Simulation summary

Ba2CaCu2ZnO6 (P4/mmm), at 300 K | DFT-r2SCAN | lattice thermal conductivity within one 100 nm grain (a): 3.6 W/(m K) | lattice thermal conductivity within one 100 nm grain (b): 3.6 W/(m K) | lattice thermal conductivity within one 100 nm grain (c): 1.2 W/(m K)
KNbS$_{2}$ (#194), T = 600 K | DFT-r2SCAN | frequency below which heat is carried (50%): 94 cm-1 | frequency below which heat is carried (90%): 165 cm-1
Hf$_{3}$GeO$_{8}$ (#215) | DFT-r2SCAN | elastic constant (C11): 414 GPa | elastic constant (C12): 166 GPa | elastic constant (C44): 85.8 GPa
monoclinic tungstia (#14) | DFT-r2SCAN | strongest infrared line: 598 cm-1 | strongest infrared line's intensity: 2026 km/mol | total infrared intensity: 9288 km/mol | highest polar longitudinal frequency: 1047 cm-1
Zn2AlO2N (Cmc21) | DFT-r2SCAN | elastic constant (C44): 60.0 GPa | elastic constant (C55): 53.3 GPa | elastic constant (C66): 58.2 GPa
Hf$_{4}$BN$_{3}$ (#221) | PBEsol + spin-orbit coupling | superconducting temperature at other mu star (0.10): 3.7 K | superconducting temperature at other mu star (0.16): 1.2 K
BiIn$_{2}$IrO$_{8}$ (#65) | r2SCAN and PBEsol+U | static permittivity: 20.5
BaCu$_{2}$GeSeS$_{3}$ (#1) | HSE06 + spin-orbit coupling | undoped Seebeck coefficient with scattering by density of states (900 K): -454 μV/K
LaHfF$_{7}$ (#4) | DFT-r2SCAN (remark: signs depend on the cell's orientation) | Pockels coefficient (r22): -0.35 pm/V | Pockels coefficient (r32): -0.33 pm/V | Pockels coefficient (r52): -0.23 pm/V | Pockels coefficient (r43): -0.21 pm/V | Pockels coefficient (r61): -0.15 pm/V | Pockels coefficient (r12): -0.13 pm/V
Ba$_{2}$YInS$_{5}$ (#36), mobile electrons | HSE06 + spin-orbit coupling | Seebeck coefficient at 900 K (doping 1e+18 per cm³): -534 μV/K | Seebeck coefficient at 900 K (doping 1e+19 per cm³): -339 μV/K | Seebeck coefficient at 900 K (doping 1e+20 per cm³): -170 μV/K
SrAg$_{2}$ScF$_{8}$ (#2) | DFT-r2SCAN (remark: has imaginary modes; may be too low, without LO-TO splitting) | highest phonon frequency: 488 cm-1
Li$_{2}$CdSiO$_{4}$ (#62), T = 300 K | DFT-r2SCAN | frequency below which heat is carried in 100 nm grains (50%): 73 cm-1 | frequency below which heat is carried in 100 nm grains (90%): 222 cm-1